According to HSEsol, Fe5Al3 (space group Im-3m) (ε_biax = +1% in the (001) plane) has a magnetic moment of 1.61 μB/atom.